Computed values

compound  system  theory  remark  result
gaseous SiCl2Br2  name: dibromodichlorosilane  r2SCAN-D4//ωB97X-D3(BJ)  this method's mean absolute error is over its lab check's limit  first vertical ionization energy 10.41 eV
gaseous Zr(CH2tBu)Cl3  name: trichloro(neopentyl)zirconium  B2GP-PLYP-D3(BJ)//ωB97X-D3(BJ)  not checked against measurements  first vertical ionization energy 9.51 eV; IE_ad (rearranged cation structure) 8.60 eV; EA_vert 0.59 eV; adiabatic EA 1.14 eV; anion vertical detachment energy 1.64 eV
gaseous MnCl(CO)5  name: pentacarbonylchloromanganese  B2GP-PLYP-D3(BJ)//ωB97X-D3(BJ)  not checked against measurements; the double hybrid and the other functionals disagree  first vertical ionization energy 9.64 eV
gaseous As(vinyl)  name: vinylarsenic  CCSD(T)//ωB97X-D3(BJ)  not checked against measurements  first vertical ionization energy 8.38 eV; adiabatic ionization potential 8.32 eV; EA_vert 0.95 eV; adiabatic EA 1.04 eV; anion vertical detachment energy 1.05 eV
gaseous Cu(NH2)  name: amidocopper  CCSD(T)//ωB97X-D3(BJ)  not checked against measurements  first vertical ionization energy 8.45 eV; adiabatic ionization potential 7.95 eV; EA_vert 0.68 eV; adiabatic EA 0.69 eV; anion vertical detachment energy 0.75 eV
gaseous [CuBr]2  name: copper monobromide dimer  ωB97M-V//ωB97X-D3(BJ)  -  first vertical ionization energy 9.16 eV
gaseous Ir(iPr-amd)(CO)  name: carbonyl(N,N'-diisopropylacetamidinato)iridium  ωB97M-V//ωB97X-D3(BJ)  not checked against measurements  first vertical ionization energy 6.83 eV; adiabatic ionization potential 6.56 eV; EA_vert 0.68 eV; adiabatic EA 1.18 eV; anion vertical detachment energy 1.66 eV
gaseous ZrF2(NMe2)  name: (dimethylamido)difluorozirconium  PBE0-D3(BJ)//ωB97X-D3(BJ)  not checked against measurements  first vertical ionization energy 6.83 eV; adiabatic ionization potential 6.68 eV; EA_vert 0.43 eV; adiabatic EA 0.48 eV; anion vertical detachment energy 0.51 eV
gaseous SbH2(SMe)  name: dihydrido(methanethiolato)antimony  CCSD(T)//ωB97X-D3(BJ)  not checked against measurements  first vertical ionization energy 8.99 eV; adiabatic ionization potential 8.56 eV; adiabatic EA 0.30 eV; anion vertical detachment energy 0.96 eV
gaseous ZrMeCl  name: chloro(methyl)zirconium  PBE0-D3(BJ)//ωB97X-D3(BJ)  not checked against measurements; a ground state's spin is unsure; not a one-electron transition, so may not be a spectrum's first strong band  first vertical ionization energy 6.92 eV
gaseous ScCl2(NHMe)  name: dichloro(methylamido)scandium  ωB97M-V//ωB97X-D3(BJ)  not checked against measurements  first vertical ionization energy 9.42 eV; adiabatic ionization potential 8.70 eV; EA_vert 0.82 eV; adiabatic EA 1.10 eV; anion vertical detachment energy 1.30 eV
gaseous IrF2(NH2)  name: amidodifluoroiridium  CCSD(T)//ωB97X-D3(BJ)  not checked against measurements  first vertical ionization energy 9.13 eV; adiabatic ionization potential 9.03 eV; EA_vert 0.90 eV; adiabatic EA 2.03 eV; anion vertical detachment energy 2.66 eV
gaseous GaMe2(acac)  name: (acetylacetonato)dimethylgallium  PBE0-D3(BJ)//ωB97X-D3(BJ)  not checked against measurements  first vertical ionization energy 8.27 eV; adiabatic ionization potential 8.02 eV; adiabatic EA 0.42 eV; anion vertical detachment energy 0.79 eV
gaseous W(CO)2(NO)  name: dicarbonyl(nitrosyl)tungsten  CCSD(T)//ωB97X-D3(BJ)  not checked against measurements  first vertical ionization energy 7.14 eV; adiabatic ionization potential 6.82 eV; EA_vert 1.83 eV
gaseous Si(OMe)3(OPh)  name: trimethoxy(phenoxy)silane  ωB97M-V//ωB97X-D3(BJ)  not checked against measurements  first vertical ionization energy 8.40 eV; adiabatic ionization potential 7.88 eV
gaseous NbCl5(NH3)  name: amminepentachloroniobium  r2SCAN-D4//ωB97X-D3(BJ)  not checked against measurements  first vertical ionization energy 9.90 eV; adiabatic ionization potential 9.52 eV; EA_vert 2.24 eV; adiabatic EA 2.65 eV; anion vertical detachment energy 2.78 eV